crystal	space group	system	method	remark	result
RhCo3Ag2	P1	-	HSE06 hybrid DFT	-	net magnetic moment 1.2 μB per atom
SrAg2Zn2	P4/nmm	(100) surface, 6.7 Å film	BEEF-vdW	-	work function 3.6 eV
Y3CoTe	P2_1/m	(110) face, 10.4 Å thick layer	vdW-DF2	-	density of states within about 0.2 eV of the Fermi level 1.015 states/eV per atom
Bi2S2Se	Immm	(010) surface, 13.8 Å film	HISS	-	ionization potential 5.9 eV
Rh2ZnIn5	P42/m	neutral In-on-Zn antisite, 32-atom cell, from the pure elements	r2SCAN meta-GGA	-	formation energy 0.0 eV
Eu4NiPtCu2Al8	Cm	-	SevenNet-l3i5 (machine-learned potential)	-	formation energy -0.5 eV per atom
Ca2NbNi3As4	C222	arsenic-site lead (site 3 of 3), 1 out of 12	r2SCAN+SOC	doubtful: it includes the strain energy of another functional's geometry	substitution energy 1.9 eV
MnFe3Ni	I4mm	(110) face, 3.9 Å thick layer	MEAM (force field)	-	surface energy 2.0 J/m²